Relaxed structures from a DFT study of B on Te's site in Mg3CdTe4 (P-43m)

They can include metastable forms and reference structures, such as a clean host or a free molecule. Learned potentials proposed many of the starting structures, and made any amorphous part.

A periodic cell (BCd12Mg36Te47, charge +4, atomic moments summing to 0.4 μB), relaxed in r2SCAN+rVV10:
96
Lattice="6.4584 12.9167 6.4584 6.4584 6.4584 -12.9167 -6.4584 12.9167 -6.4584" pbc="T T T"
Te 1.927 24.017 -14.801
Te 1.555 17.71 -14.547
Mg 3.176 16.076 -12.96
Cd -0.023 19.335 -12.843
Mg 3.217 22.591 -12.698
Te 4.813 11.295 -11.384
Te 4.768 17.734 -11.366
Te 1.616 14.524 -11.301
Te -1.659 17.691 -11.276
Te 4.857 24.215 -11.268
Te 1.615 20.945 -11.232
Mg 3.188 12.874 -9.752
Mg -0.037 16.077 -9.727
Mg 6.458 16.21 -9.724
Mg 3.254 19.335 -9.67
Mg 0.016 22.578 -9.653
Mg 6.423 22.585 -9.651
Mg 6.453 28.977 -9.719
Mg 3.24 25.776 -9.633
Mg 6.09 9.994 -9.409
Te 4.849 14.511 -8.206
Te 4.834 8.004 -8.103
Te 1.664 11.235 -8.129
Te -1.626 14.487 -8.06
Te 1.638 17.641 -8.126
Te 8.097 17.766 -8.133
Te 4.794 20.984 -8.088
Te 1.635 24.15 -8.07
Te 8.07 24.177 -8.1
Te 4.813 27.458 -8.102
Mg -2.933 16.424 -6.701
Cd 0.36 19.666 -6.749
Mg 3.191 9.601 -6.5
Cd 0.096 12.879 -6.494
Mg 3.309 16.124 -6.505
Mg 9.653 16.175 -6.474
Cd 6.452 19.366 -6.484
Mg 9.611 22.572 -6.468
Cd 6.435 25.813 -6.485
Mg 3.266 22.611 -6.429
Cd 6.206 13.198 -6.197
Te -1.602 11.247 -4.918
Te 4.862 11.169 -4.894
Te 1.756 14.475 -4.895
Te 4.868 17.691 -4.859
Te 1.642 8.039 -4.833
Te 8.166 14.531 -4.807
Te 11.255 17.712 -4.78
Te 1.691 20.995 -4.757
Te 8.06 20.997 -4.84
Te 4.834 24.206 -4.808
Te -1.729 17.629 -4.541
Mg 3.195 6.389 -3.253
Mg -0.024 9.604 -3.298
Mg 3.323 12.856 -3.268
Mg 0.312 16.1 -3.256
Mg 9.617 19.376 -3.263
Mg 0.009 22.63 -3.275
Mg 3.223 25.845 -3.277
Mg 6.501 16.147 -3.223
B -3.06 16.325 -3.178
Mg 3.319 19.311 -3.234
Mg 6.442 22.584 -3.242
Mg -2.932 12.521 -2.955
Te -1.846 14.832 -1.906
Te 4.786 8.04 -1.654
Te -1.674 8.081 -1.687
Te 1.641 11.241 -1.749
Te 4.859 14.515 -1.685
Te 1.688 24.175 -1.66
Te 1.586 4.803 -1.604
Te 8.098 17.746 -1.637
Te 1.695 17.753 -1.607
Te 4.828 20.999 -1.643
Te -1.578 21.085 -1.595
Cd -0.015 6.538 -0.04
Mg 3.279 9.732 -0.043
Cd 6.486 12.921 -0.021
Mg 3.321 16.128 -0.042
Mg 9.676 16.134 -0.034
Cd 0.016 19.366 -0.013
Cd 6.438 19.356 -0.017
Mg 3.206 22.52 -0.006
Cd 0.347 12.628 0.252
Te 1.608 8.187 1.554
Te 4.833 11.307 1.611
Te 8.109 14.545 1.609
Te 1.642 14.624 1.611
Te 4.847 17.715 1.632
Te 1.644 20.965 1.636
Mg 3.232 6.771 3.214
Mg 3.22 12.939 3.182
Mg 6.488 16.116 3.175
Mg 3.216 19.304 3.21
Te 4.793 14.601 4.782
Cd 6.048 12.514 6.047

A periodic cell (BCd6Mg18Te23, charge +4, atomic moments summing to 0.4 μB), relaxed in r2SCAN+rVV10:
48
Lattice="6.4584 -6.4584 6.4584 6.4584 -6.4584 -6.4584 6.4584 12.9167 0" pbc="T T T"
Te 11.338 -1.674 -4.769
Te 8.229 1.679 -4.711
Te 11.351 4.82 -4.747
Mg 9.777 -0.016 -3.194
Mg 12.9 3.123 -3.184
Mg 6.551 3.22 -3.155
Mg 9.669 6.397 -3.194
Mg 6.229 -3.018 -2.877
Mg 10.148 -6.922 -2.797
Te 11.321 -4.759 -1.68
Te 1.787 -1.768 -1.69
Te 4.945 1.47 -1.67
Te 8.2 -1.675 -1.631
Te 11.292 1.599 -1.552
Te 8.16 4.774 -1.551
Te 14.511 4.765 -1.622
Te 11.291 7.987 -1.598
Te 14.589 -1.619 -1.509
Te 11.55 -11.046 -1.401
Mg 3.656 3.407 -0.273
B 12.769 -9.524 -0.167
Cd 13.028 -6.074 0.039
Mg 9.752 -3.239 0.032
Cd 6.634 -0.031 0.042
Cd 6.539 6.396 0.042
Cd 12.892 6.365 0.041
Mg 16.212 -3.212 0.062
Cd 12.841 -0.067 0.073
Mg 15.885 3.131 0.086
Mg 9.767 3.229 0.082
Mg 9.73 9.566 0.062
Te 11.528 -8.286 1.341
Te 8.192 -4.945 1.527
Te 4.898 -1.674 1.565
Te 14.49 1.509 1.724
Te 8.129 1.638 1.681
Te 8.098 8.087 1.678
Te 11.272 -1.728 1.761
Te 11.343 4.812 1.776
Mg 6.574 -3.317 2.975
Mg 9.846 0.14 3.141
Mg 9.534 6.329 3.148
Mg 9.647 -6.42 3.253
Mg 12.905 3.106 3.304
Mg 6.588 3.275 3.259
Te 11.292 1.568 4.956
Te 7.848 -1.865 5.069
Cd 12.729 6.009 6.143

A periodic cell (BCd6Mg18Te23, charge +4, atomic moments summing to 0.4 μB), relaxed in r2SCAN+rVV10:
48
Lattice="6.4584 -6.4584 6.4584 6.4584 -6.4584 -6.4584 6.4584 12.9167 0" pbc="T T T"
Te 8.172 1.668 -4.78
Te 11.499 5.268 -4.655
Mg 9.735 -0.026 -3.282
Mg 12.923 3.138 -3.327
Mg 9.299 6.543 -3.338
Mg 10.148 -6.663 -3.054
Mg 6.244 -3.116 -3.069
B 12.657 6.57 -3.121
Te 7.745 -7.598 -1.999
Te 8.169 -1.738 -1.755
Te 11.448 -4.764 -1.665
Te 4.928 1.554 -1.681
Te 11.288 1.66 -1.733
Te 8.058 4.798 -1.682
Te 11.288 7.836 -1.731
Te 14.632 -1.57 -1.612
Mg 3.72 3.586 -0.379
Mg 16.041 -3.361 -0.129
Mg 9.803 -3.2 -0.08
Cd 6.695 0.031 -0.107
Cd 12.82 -0.037 -0.116
Mg 9.732 3.253 -0.112
Cd 13.088 -6.368 -0.021
Cd 6.484 6.424 -0.026
Mg 3.145 -3.094 0.104
Mg 9.929 -9.901 0.187
Cd 6.465 -6.417 0.362
Te 11.381 -8.055 1.534
Te 4.984 -1.616 1.483
Te 14.389 1.745 1.454
Te 8.241 -4.754 1.594
Te 11.297 -1.613 1.605
Te 8.223 1.655 1.554
Te 8.115 8.095 1.555
Te 4.937 4.811 1.687
Te 11.216 4.809 1.653
Mg 9.782 -6.42 3.139
Mg 6.641 -3.134 3.124
Mg 12.908 -3.227 3.155
Mg 9.768 0.067 3.186
Mg 6.66 3.229 3.175
Mg 12.886 3.259 3.204
Mg 9.658 6.496 3.182
Te 4.831 -4.655 4.62
Te 8.199 -8.098 4.7
Te 8.171 -1.578 4.797
Te 11.36 1.666 4.848
Cd 12.655 6.254 5.907

A periodic cell (BCd6Mg18Te23, charge +1, atomic moments summing to 0.8 μB), relaxed in r2SCAN+rVV10 with forces of up to 0.22 eV/Å left:
48
Lattice="6.4584 -6.4584 6.4584 6.4584 -6.4584 -6.4584 6.4584 12.9167 0" pbc="T T T"
Te 11.281 4.802 -4.851
Te 8.102 1.56 -4.778
Te 10.684 -2.256 -4.518
B 9.082 -3.849 -4.308
Mg 9.605 -5.989 -3.343
Mg 6.948 -3.334 -3.337
Mg 12.989 3.268 -3.251
Mg 9.76 6.545 -3.283
Mg 12.877 -3.379 -3.096
Mg 9.593 -0.051 -3.081
Te 8.171 -7.947 -1.784
Te 4.996 -4.773 -1.76
Te 14.547 -1.655 -1.678
Te 4.816 1.562 -1.695
Te 11.333 1.633 -1.702
Te 8.179 4.785 -1.729
Te 11.337 -4.926 -1.425
Te 8.044 -1.613 -1.427
Cd 6.779 6.757 -0.418
Mg 2.942 2.907 -0.211
Mg 9.686 -9.59 -0.074
Cd 6.492 -6.467 -0.071
Mg 3.382 -3.223 -0.062
Mg 16.066 -3.261 0.036
Cd 12.934 -0.005 -0.042
Mg 9.721 3.181 -0.013
Cd 12.953 -6.618 0.1
Mg 9.714 -3.247 0.069
Cd 6.369 0.017 0.093
Te 14.585 1.65 1.546
Te 8.084 -4.87 1.647
Te 11.323 -1.606 1.635
Te 8.072 1.66 1.641
Te 11.307 4.824 1.563
Te 8.139 8.119 1.563
Te 11.416 -8.315 1.694
Te 4.657 -1.501 1.696
Mg 9.774 -6.542 3.105
Mg 6.406 -3.178 3.094
Mg 12.911 3.192 3.123
Mg 9.666 6.405 3.14
Mg 12.895 -3.254 3.198
Mg 9.654 -0.041 3.182
Te 14.615 4.745 4.732
Te 11.225 8.134 4.712
Te 8.048 -1.685 4.756
Te 11.211 1.665 4.777
Cd 12.546 6.075 5.973

A periodic cell (BCd12Mg36Te47, charge +1, atomic moments summing to 0.8 μB), relaxed in r2SCAN+rVV10:
96
Lattice="6.4584 12.9167 6.4584 6.4584 6.4584 -12.9167 -6.4584 12.9167 -6.4584" pbc="T T T"
Mg 3.243 12.91 -16.117
Mg 0.09 16.185 -16.088
Te 1.715 17.922 -14.647
Te 4.812 27.442 -14.531
Te 4.834 20.959 -14.294
Mg 3.217 16.235 -12.972
Cd 6.401 12.937 -12.886
Cd 0.05 12.952 -12.911
Mg -3.216 16.168 -12.905
Cd 0.017 19.391 -12.922
Cd 6.456 25.842 -12.857
Mg 3.272 9.725 -12.795
Cd 6.489 19.287 -12.776
Mg 3.241 22.618 -12.743
Te 1.701 14.571 -11.284
Te -1.619 17.758 -11.277
Te 4.984 11.199 -11.179
Te 8.094 14.495 -11.217
Te 4.826 17.659 -11.2
Te 1.61 20.973 -11.18
Te 8.105 21.028 -11.238
Te 4.868 24.23 -11.17
Te 8.11 27.476 -11.249
Mg 6.926 9.637 -9.758
Mg 0.005 9.697 -9.667
Mg 3.302 12.886 -9.689
Mg -0.025 16.102 -9.716
Mg 3.245 19.326 -9.655
Mg 9.665 19.388 -9.663
Mg 3.275 6.531 -9.635
Mg 6.475 16.091 -9.605
Mg 6.492 22.604 -9.608
Mg 3.251 25.854 -9.607
Mg 9.553 12.858 -9.506
Te 5.008 8.161 -8.198
Te 1.669 11.281 -8.093
Te -1.638 14.482 -8.116
Te 1.634 17.636 -8.064
Te 8.114 17.731 -8.053
Te 4.824 20.981 -8.066
Te 11.271 21.082 -8.089
Te 1.623 24.195 -8.053
Te 4.868 27.517 -8.065
Te 4.794 14.55 -8.019
Te 8.151 24.189 -8.03
Te 8.037 11.311 -7.815
Cd 0.267 19.631 -6.754
Mg -3.492 15.897 -6.653
Mg 3.322 9.665 -6.517
Cd 0.011 6.514 -6.439
Mg -3.188 9.72 -6.358
Cd 0.02 12.868 -6.439
Mg 9.665 16.102 -6.419
Cd 6.476 19.375 -6.432
Mg 3.249 22.605 -6.449
Cd 6.368 12.97 -6.287
Mg 3.23 16.119 -6.346
Te 4.861 24.195 -4.853
Te 1.651 8.159 -4.826
Te 1.583 14.543 -4.762
Te 4.842 17.749 -4.781
Te 11.276 17.718 -4.764
Te 1.644 20.99 -4.776
Te 8.102 21.01 -4.79
Te 4.758 11.262 -4.739
Te -1.715 11.437 -4.741
Te 8.101 14.572 -4.723
Te -2.241 17.146 -4.491
B -3.871 15.505 -4.31
Mg 3.186 6.435 -3.256
Mg -3.284 13.375 -3.313
Mg 3.249 25.828 -3.307
Mg 6.436 9.697 -3.191
Mg -0.03 9.762 -3.232
Mg 3.182 12.92 -3.161
Mg 6.482 16.193 -3.155
Mg 3.254 19.348 -3.172
Mg -0.03 22.577 -3.219
Mg -0.063 16.01 -3.064
Te 1.558 4.833 -1.661
Te 1.697 24.165 -1.658
Te -1.634 8.124 -1.634
Te 4.737 8.089 -1.61
Te 1.632 11.253 -1.565
Te 4.807 14.578 -1.619
Te 1.574 17.752 -1.639
Te 8.13 17.803 -1.598
Te 4.804 21.054 -1.607
Cd 6.434 12.931 -0.001
Mg 3.189 16.161 -0.007
Mg 3.204 9.681 0.105
Te 8.091 14.559 1.618
Te 4.8 17.768 1.597
Te 4.831 11.298 1.679
Mg 6.443 16.175 3.152
Cd 6.111 12.557 6.102

A periodic cell (BCd6Mg18Te23, charge +3), relaxed in r2SCAN+rVV10 with forces of up to 0.16 eV/Å left:
48
Lattice="6.4584 -6.4584 6.4584 6.4584 -6.4584 -6.4584 6.4584 12.9167 0" pbc="T T T"
Te 11.345 4.832 -4.885
Te 10.51 -2.361 -4.454
Mg 12.959 3.218 -3.297
Mg 9.746 6.499 -3.33
Mg 9.541 0.054 -3.199
Mg 9.379 -6.31 -3.123
Mg 6.91 -3.548 -3.078
B 9.424 -3.813 -3.047
Te 4.85 1.546 -1.796
Te 11.308 1.596 -1.772
Te 8.182 4.766 -1.768
Te 4.905 -4.853 -1.677
Te 11.115 -4.658 -1.656
Te 14.553 -1.648 -1.716
Te 14.526 4.78 -1.598
Te 8.086 -1.604 -1.496
Mg 3.339 3.434 -0.597
Cd 6.882 6.8 -0.475
Cd 12.928 -0.004 -0.117
Mg 9.766 3.204 -0.103
Mg 9.741 -9.714 0.006
Mg 3.325 -3.211 -0.043
Mg 16.142 -3.19 -0.035
Cd 12.852 6.382 0.005
Cd 6.286 0.013 0.09
Cd 13.05 -6.765 0.204
Mg 9.621 -3.135 0.22
Te 14.521 -4.827 1.525
Te 14.561 1.585 1.537
Te 8.059 1.675 1.48
Te 8.054 -4.896 1.619
Te 11.341 -1.562 1.635
Te 11.26 4.759 1.616
Te 8.147 8.114 1.566
Te 4.584 -1.46 1.709
Te 11.503 -8.41 1.751
Mg 6.345 -3.221 3.044
Mg 9.759 -6.581 3.051
Mg 12.928 -3.23 3.14
Mg 9.688 0.11 3.075
Mg 12.928 3.15 3.109
Mg 9.676 6.422 3.136
Mg 6.528 3.196 3.177
Te 7.958 -1.517 4.565
Te 14.646 4.715 4.676
Te 11.248 8.124 4.706
Te 11.24 1.644 4.787
Cd 12.585 6.043 5.891

A periodic cell (BCd12Mg36Te47, charge +3), relaxed in r2SCAN+rVV10 with forces of up to 0.11 eV/Å left:
96
Lattice="6.4584 12.9167 6.4584 6.4584 6.4584 -12.9167 -6.4584 12.9167 -6.4584" pbc="T T T"
Mg 2.992 19.574 -16.03
B 2.919 22.108 -15.937
Te 1.567 17.784 -14.526
Te 4.633 21.223 -14.482
Mg 3.201 16.116 -12.977
Cd 0.04 12.916 -12.929
Cd 6.373 12.936 -12.851
Cd 6.466 25.871 -12.893
Mg 3.302 9.7 -12.788
Cd -0.074 19.342 -12.825
Cd 6.549 19.177 -12.716
Mg 3.205 22.684 -12.517
Te 1.751 14.46 -11.283
Te 8.072 14.551 -11.271
Te 4.747 17.682 -11.253
Te 8.02 21.092 -11.348
Te 8.111 27.475 -11.257
Te -1.673 17.702 -11.215
Te 1.56 20.953 -11.161
Te 5.116 11.066 -11.144
Te 4.926 24.279 -11.138
Mg 0.038 16.04 -9.785
Mg 9.597 19.425 -9.757
Mg 3.221 6.489 -9.675
Mg 3.357 12.771 -9.702
Mg 6.469 29.04 -9.682
Mg 9.57 12.992 -9.568
Mg 6.464 16.148 -9.649
Mg 3.22 19.336 -9.63
Mg 6.493 22.61 -9.566
Mg 3.23 25.85 -9.601
Mg 6.855 9.442 -9.541
Te -1.599 14.442 -8.179
Te 11.21 21.076 -8.163
Te 4.911 8.069 -8.113
Te 1.63 11.279 -8.107
Te 4.826 14.521 -8.098
Te 1.6 17.632 -8.084
Te 8.101 17.767 -8.098
Te 4.811 20.983 -8.077
Te 1.601 24.181 -8.083
Te 4.847 27.493 -8.058
Te 8.182 24.172 -8.017
Te 8.182 11.243 -7.896
Mg -3.026 16.388 -6.993
Cd 0.325 19.738 -6.842
Mg 3.223 3.242 -6.465
Mg 3.233 9.665 -6.524
Mg 9.656 16.125 -6.473
Mg 3.252 22.63 -6.469
Mg -3.239 9.72 -6.396
Cd 0.011 12.86 -6.43
Mg 3.273 16.128 -6.42
Cd 6.477 19.387 -6.442
Cd 6.326 12.964 -6.314
Te 1.552 8.182 -4.869
Te 4.848 24.198 -4.855
Te 4.746 11.238 -4.798
Te 8.118 14.519 -4.816
Te 1.607 14.555 -4.836
Te 4.849 17.743 -4.819
Te 11.261 17.723 -4.803
Te 1.65 21.021 -4.807
Te 8.096 21.019 -4.804
Te -1.825 11.5 -4.749
Te -2.336 17.081 -4.397
Mg 3.113 6.488 -3.332
Mg -0.138 9.76 -3.273
Mg -0.049 22.615 -3.294
Mg 3.195 25.817 -3.348
Mg 6.39 9.703 -3.187
Mg 3.206 12.946 -3.225
Mg 0.068 16.116 -3.185
Mg 6.493 16.157 -3.231
Mg 3.277 19.374 -3.223
Mg 6.442 22.605 -3.231
Te 1.491 4.889 -1.726
Te 1.564 11.301 -1.679
Te 4.816 14.569 -1.674
Te 1.6 17.798 -1.665
Te 1.663 24.162 -1.697
Te -1.638 8.071 -1.644
Te 4.682 8.084 -1.641
Te 8.107 17.762 -1.634
Te -1.619 21.016 -1.648
Te 4.787 21.065 -1.619
Mg 3.216 16.173 -0.081
Mg 3.161 9.737 0.022
Cd 6.417 12.923 -0.037
Cd 6.435 19.394 -0.037
Te 4.775 11.321 1.62
Te 8.066 14.547 1.58
Te 4.785 17.75 1.568
Mg 6.417 16.134 3.105
Mg 3.228 19.338 3.228
Cd 6.015 12.516 5.985

A periodic cell (BCd6Mg18Te23, charge +4, atomic moments summing to 0.4 μB), relaxed in r2SCAN+rVV10 with forces of up to 0.11 eV/Å left:
48
Lattice="6.4584 -6.4584 6.4584 6.4584 -6.4584 -6.4584 6.4584 12.9167 0" pbc="T T T"
Te 11.293 4.719 -4.87
Te 10.559 -1.872 -4.634
Mg 12.968 3.152 -3.322
Mg 9.769 6.412 -3.306
Mg 9.591 0.405 -3.243
Mg 6.704 -3.23 -3.117
B 9.316 -2.963 -3.065
Mg 9.927 -7.007 -3.032
Te 10.646 -4.515 -2.055
Te 5.029 -4.939 -1.761
Te 4.802 1.558 -1.759
Te 14.463 -1.68 -1.747
Te 8.157 4.752 -1.722
Te 8.188 11.094 -1.727
Te 8.286 -1.515 -1.573
Te 11.361 1.668 -1.644
Te 14.549 4.625 -1.58
Mg 3.354 3.543 -0.626
Cd 6.821 6.759 -0.427
Mg 16.092 -3.19 -0.099
Cd 12.942 -0.048 -0.067
Mg 9.792 9.491 -0.149
Mg 16.15 3.035 0.043
Mg 9.774 3.27 -0.045
Cd 12.933 6.331 -0.023
Cd 6.244 0.221 0.194
Cd 13.224 -6.833 0.317
Mg 9.649 -3.224 0.26
Te 14.405 -4.688 1.508
Te 4.884 -1.798 1.482
Te 8.13 -5.007 1.619
Te 11.269 -1.553 1.646
Te 14.543 1.499 1.632
Te 8.05 1.763 1.551
Te 11.316 4.779 1.639
Te 8.166 8.05 1.574
Te 11.392 -8.335 1.669
Mg 6.451 -3.447 3.108
Mg 9.639 0.119 3.098
Mg 12.91 3.115 3.144
Mg 6.356 3.291 3.107
Mg 9.727 -6.634 3.151
Mg 12.849 -3.163 3.198
Mg 9.669 6.366 3.165
Te 7.885 -1.522 4.535
Te 11.207 1.609 4.804
Te 11.263 8.022 4.768
Cd 12.595 5.95 5.976

A periodic cell (BCd12Mg36Te47, charge +4, atomic moments summing to 0.4 μB), relaxed in r2SCAN+rVV10:
96
Lattice="6.4584 12.9167 6.4584 6.4584 6.4584 -12.9167 -6.4584 12.9167 -6.4584" pbc="T T T"
Mg 3.503 18.874 -15.823
B 2.969 22.835 -15.815
Te 4.307 21.3 -14.743
Te 1.528 17.647 -14.496
Cd 0.032 12.891 -12.924
Cd 6.444 12.993 -12.919
Mg 3.193 16.042 -12.937
Mg 3.288 9.695 -12.818
Cd -0.023 19.36 -12.843
Cd 6.709 19.132 -12.597
Mg 3.215 22.614 -12.467
Te 1.699 14.459 -11.254
Te 8.005 14.691 -11.31
Te -1.625 17.693 -11.261
Te 4.705 17.757 -11.308
Te 5.052 11.203 -11.234
Te 4.933 24.25 -11.164
Te 1.531 20.964 -11.127
Mg 3.267 6.516 -9.678
Mg 3.316 12.803 -9.719
Mg 0.033 16.071 -9.749
Mg 6.4 16.247 -9.654
Mg 6.445 28.964 -9.731
Mg 9.627 13.276 -9.648
Mg 3.216 19.37 -9.594
Mg 6.505 22.61 -9.561
Mg 3.239 25.795 -9.596
Mg 6.687 9.828 -9.489
Te 5.009 8.106 -8.157
Te 1.672 11.245 -8.135
Te -1.588 14.468 -8.126
Te 4.771 14.587 -8.132
Te 1.577 17.685 -8.066
Te 8.094 17.802 -8.114
Te 4.821 21.006 -8.058
Te 1.599 24.18 -8.058
Te 4.847 27.447 -8.075
Te 8.187 24.183 -8.028
Te 8.369 11.383 -7.92
Mg -3.007 16.416 -6.939
Cd 0.282 19.775 -6.804
Mg 3.294 9.656 -6.562
Cd 0.117 12.896 -6.486
Mg 9.657 16.204 -6.472
Mg 3.254 29.059 -6.486
Mg 3.239 16.187 -6.418
Cd 6.491 19.41 -6.433
Mg 3.245 22.629 -6.441
Cd 6.151 13.276 -6.132
Te 1.672 8.11 -4.928
Te -1.598 11.262 -4.919
Te 4.769 11.27 -4.828
Te 1.617 14.577 -4.821
Te 8.181 14.557 -4.788
Te 4.882 17.731 -4.831
Te 11.282 17.735 -4.789
Te 1.651 21.017 -4.782
Te 8.125 21.025 -4.798
Te 4.849 24.197 -4.834
Te -2.22 17.435 -4.485
Mg 3.181 6.441 -3.343
Mg 0.012 9.621 -3.317
Mg -0.002 22.674 -3.292
Mg 3.234 25.841 -3.323
Mg 6.377 9.738 -3.164
Mg 3.224 12.962 -3.22
Mg 0.008 16.114 -3.227
Mg 6.536 16.194 -3.209
Mg 3.254 19.311 -3.245
Mg 6.445 22.585 -3.24
Te 1.525 4.888 -1.723
Te -1.633 8.093 -1.686
Te 4.664 8.108 -1.65
Te 1.56 11.319 -1.705
Te 4.851 14.58 -1.688
Te 1.568 17.738 -1.676
Te 4.808 20.987 -1.674
Te 1.715 24.18 -1.681
Te 8.166 17.782 -1.635
Te -1.569 21.118 -1.601
Mg 3.251 16.176 -0.088
Cd 6.459 19.375 -0.052
Mg 3.192 9.796 0.001
Cd 6.452 12.967 -0.022
Cd 0.003 19.386 -0.012
Mg 3.225 22.526 -0.019
Te 4.806 11.353 1.618
Te 1.631 14.647 1.614
Te 8.109 14.565 1.595
Te 4.813 17.75 1.566
Te 1.655 20.978 1.623
Mg 6.441 16.138 3.106
Mg 3.213 12.986 3.205
Mg 3.235 19.334 3.207
Te 4.822 14.624 4.793
Cd 6.088 12.527 6.033

A periodic cell (BCd6Mg18Te23, charge +5), relaxed in HSE06:
48
Lattice="6.4584 -6.4584 6.4584 6.4584 -6.4584 -6.4584 6.4584 12.9167 0" pbc="T T T"
Te 11.233 4.793 -4.773
Te 11.071 -1.845 -4.619
Mg 9.644 0.331 -3.299
Mg 12.886 3.205 -3.261
Mg 9.568 6.399 -3.275
Mg 9.921 -6.949 -3
Mg 5.928 -3.095 -3.013
B 10.037 -2.902 -3.002
Te 11.077 -4.553 -2.007
Te 8.337 -1.934 -2.022
Te 4.808 1.519 -1.748
Te 8.032 4.731 -1.651
Te 11.243 -11.24 -1.626
Te 14.577 -1.586 -1.617
Te 11.313 1.627 -1.643
Te 14.455 4.782 -1.608
Te 11.165 7.942 -1.588
Te 8.073 11.179 -1.64
Mg 3.502 3.529 -0.525
Cd 6.815 6.803 -0.345
Mg 9.786 3.299 -0.087
Mg 16.157 -3.182 -0.034
Cd 12.884 -0.032 -0.017
Mg 15.965 3.087 -0.014
Cd 12.839 6.382 0.043
Mg 9.598 9.584 0.007
Mg 9.64 -3.299 0.182
Cd 13.208 -6.827 0.388
Cd 6.135 0.358 0.357
Te 14.456 -4.713 1.54
Te 4.868 -1.76 1.542
Te 8.246 1.599 1.502
Te 11.107 -8.122 1.555
Te 8.028 -4.907 1.609
Te 11.241 -1.653 1.599
Te 14.449 1.563 1.653
Te 11.257 4.79 1.674
Te 8.084 8.065 1.709
Mg 6.843 3.244 3.129
Mg 9.526 -6.525 3.212
Mg 6.453 -3.356 3.201
Mg 12.842 -3.207 3.186
Mg 9.716 -0.013 3.183
Mg 12.85 3.159 3.209
Mg 9.717 6.445 3.227
Te 7.978 -1.584 4.708
Te 11.199 1.595 4.841
Cd 12.507 6.058 6.086

A periodic cell (BCd6Mg18Te23, charge +4, net moment 1 μB), relaxed in HSE06:
48
Lattice="6.4584 -6.4584 6.4584 6.4584 -6.4584 -6.4584 6.4584 12.9167 0" pbc="T T T"
Te 11.22 4.794 -4.772
Te 11.092 -1.833 -4.637
Mg 9.678 0.229 -3.272
Mg 12.892 3.212 -3.254
Mg 9.569 6.419 -3.256
B 9.837 -3.135 -3.22
Mg 9.967 -6.833 -2.993
Mg 6.019 -3.012 -2.992
Te 8.347 -1.919 -1.987
Te 11.102 -4.556 -1.948
Te 4.792 1.521 -1.726
Te 14.484 4.812 -1.651
Te 11.245 -11.237 -1.644
Te 14.581 -1.593 -1.621
Te 11.311 1.636 -1.637
Te 8.039 4.74 -1.629
Te 11.204 7.978 -1.629
Te 8.077 11.197 -1.649
Mg 3.486 3.495 -0.4
Cd 6.695 6.686 -0.225
Mg 9.773 3.276 -0.053
Mg 16.13 -3.204 -0.016
Cd 12.889 -0.03 -0.019
Mg 15.98 3.125 -0.031
Cd 12.868 6.406 0.016
Mg 9.606 9.573 -0.019
Mg 9.672 -3.259 0.132
Cd 13.153 -6.731 0.3
Cd 6.217 0.283 0.285
Te 11.128 -8.113 1.542
Te 4.837 -1.743 1.534
Te 8.05 -4.873 1.59
Te 14.484 -4.742 1.596
Te 11.261 -1.641 1.624
Te 8.219 1.613 1.555
Te 14.469 1.581 1.64
Te 11.281 4.805 1.66
Te 8.079 8.066 1.696
Mg 9.542 -6.511 3.185
Mg 6.445 -3.331 3.171
Mg 12.846 -3.219 3.214
Mg 9.703 -0.026 3.207
Mg 12.857 3.155 3.215
Mg 6.741 3.254 3.161
Mg 9.71 6.442 3.216
Te 7.992 -1.625 4.733
Te 11.203 1.595 4.853
Cd 12.495 6.056 6.082

A periodic cell (BCd6Mg18Te23, charge +3), relaxed in HSE06 with forces of up to 0.12 eV/Å left:
48
Lattice="6.4584 -6.4584 6.4584 6.4584 -6.4584 -6.4584 6.4584 12.9167 0" pbc="T T T"
Cd 6.528 -6.375 -6.228
Te 8.221 1.545 -4.848
Te 11.342 4.843 -4.797
Mg 6.635 3.2 -3.282
Mg 9.794 -0.029 -3.222
Mg 12.888 3.174 -3.208
Mg 9.695 6.434 -3.246
Mg 10.129 -6.991 -2.804
Mg 6.035 -2.909 -2.833
Te 11.059 -10.743 -1.868
Te 8.216 -1.754 -1.716
Te 4.988 1.568 -1.745
Te 11.419 -4.929 -1.608
Te 14.63 -1.667 -1.57
Te 11.304 1.597 -1.584
Te 8.166 4.793 -1.631
Te 14.378 4.927 -1.629
Te 11.194 8.04 -1.545
Te 8.038 11.324 -1.477
B 12.868 -10.777 -0.573
Mg 3.746 3.349 -0.165
Cd 6.725 0.04 -0.143
Mg 9.737 -3.358 -0.031
Mg 16.24 -3.241 0.011
Cd 12.947 -0.051 -0.017
Mg 9.776 3.275 0.011
Mg 15.815 3.359 0.119
Cd 6.645 6.401 0.077
Cd 12.847 6.523 0.143
Mg 9.622 9.662 0.06
Cd 12.8 -6.451 0.295
Te 4.841 -1.443 1.391
Te 11.36 -1.786 1.583
Te 8.196 1.615 1.622
Te 11.048 -8.063 1.737
Te 8.104 -4.79 1.664
Te 14.484 1.584 1.7
Te 4.99 4.778 1.735
Te 11.346 4.79 1.743
Te 8.162 8.071 1.761
Mg 10.245 0.326 2.831
Mg 6.469 -3.015 2.905
Mg 6.623 3.155 3.297
Mg 9.732 6.383 3.292
Mg 9.538 -6.41 3.383
Mg 12.968 3.219 3.368
Te 11.389 1.548 4.949
Te 7.598 -2.503 5.503
